1. WTiO4 [Imm2]: DFT (PBE) (remark: doubtful: it includes the strain energy of another functional's geometry) formation enthalpy -2.3 eV atom⁻¹
2. WRe3Te8 [Imm2]: DFT-LDA formation enthalpy 0.2 eV atom⁻¹
3. HfWO5 [Pm, no. 6]: DFT (PBEsol) formation enthalpy -2.7 eV atom⁻¹
4. Mn3SnN [P-4m2, no. 115]: LAK (remark: doubtful: it includes the strain energy of another functional's geometry) formation enthalpy 0.0 eV atom⁻¹
5. RuCoB [Fmmm, no. 69]: DFT-LDA (remark: doubtful: it includes the strain energy of another functional's geometry) formation enthalpy -0.2 eV atom⁻¹
6. C15 MgCu2: vdW-DF formation enthalpy -0.2 eV atom⁻¹ [experimental value: formation enthalpy = -33.9 kJ/mol (MgCu2 type (C15), 298 K)]
7. Fe7Pd [Im-3m]: DFT-LDA formation enthalpy 0.1 eV atom⁻¹
8. LaBiAl2O6 [P4/nbm, no. 125]: DFT (PBE) (remark: doubtful: it includes the strain energy of another functional's geometry) formation enthalpy -2.7 eV atom⁻¹
9. GdFe2Ge2 [I4/mmm]: PET-OMat-S (machine-learned potential) formation enthalpy -0.5 eV atom⁻¹
10. Pb3ZrTi2O9 [Cmm2, no. 35]: DFT (PBE) formation enthalpy -2.4 eV atom⁻¹
11. PbZnSe2 [P-6m2]: DFT-LDA (remark: doubtful: it includes the strain energy of another functional's geometry) formation enthalpy -0.3 eV atom⁻¹
12. ZrNb2C3 [P-3m1]: r2SCAN meta-GGA (remark: doubtful: it includes the strain energy of another functional's geometry) formation enthalpy -0.8 eV atom⁻¹
13. Ga2TeSe [P-6m2, no. 187], P-6m2 order with 5% unlike pairs: vdW-DF-C09 (remark: doubtful: it includes the strain energy of another functional's geometry) formation enthalpy -0.4 eV atom⁻¹
14. CSi2 [Cm, no. 8]: DFT (PBE) (remark: doubtful: it includes the strain energy of another functional's geometry) formation enthalpy 0.2 eV atom⁻¹
15. Zn2PCl [P3m1, no. 156]: PBE+D3(BJ) formation enthalpy -0.4 eV atom⁻¹
16. Ba3CdCrO6 [R-3c, no. 167]: PBE+U formation enthalpy -2.5 eV atom⁻¹
17. CaAl2C2 [P2/m, no. 10]: MACE-MPA-0 (machine-learned potential) formation enthalpy 0.1 eV atom⁻¹
18. MgCo3O4 [P3m1, no. 156]: DFT (PBEsol) formation enthalpy -1.1 eV atom⁻¹
19. PbSi5N8 [R-3m, no. 166]: PBEsol+D3(BJ) (remark: doubtful: it includes the strain energy of another functional's geometry) formation enthalpy -0.7 eV atom⁻¹
20. VS2 (vanadium(IV) sulfide), sheet: DFT (PBEsol) (remark: doubtful: it includes the strain energy of another functional's geometry) formation enthalpy -1.0 eV atom⁻¹
21. CeZr [R-3m, no. 166]: PET-OMat-S (machine-learned potential) formation enthalpy 0.1 eV atom⁻¹
22. Ta2S5 [Pbam]: DFT (PBE) formation enthalpy -0.7 eV atom⁻¹
23. MgV4Ru [I4/mcm]: DFT (PBE) formation enthalpy 0.4 eV atom⁻¹
24. K2PtC2 [P-3m1, no. 164]: r2SCAN+rVV10 formation enthalpy -0.2 eV atom⁻¹